When LaY$_7$Cr$_8$Te$_8$O$_{48}$ (space group P$\bar{1}$, #2) is calculated with r²SCAN+U, the shear elastic modulus is 76 GPa and the Young's modulus of elasticity is 197 GPa.

We ran r²SCAN+rVV10 on Hf$_3$Ti$_7$Ga$_3$Sb$_3$ (space group P$\bar{6}$2m, #189) and found that its shear elastic modulus is 67 GPa and its Young's modulus of elasticity is 172 GPa.

When CuAu-ordered copper indium disulfide (space group P$\bar{4}$m2, #115) is calculated with r²SCAN+rVV10, the shear elastic modulus is 26 GPa and the Young's modulus of elasticity is 71 GPa.

When HgSb$_2$ (space group P$\bar{3}$m1, #164) is calculated with r²SCAN, the shear elastic modulus is 14 GPa and the Young's modulus of elasticity is 36 GPa.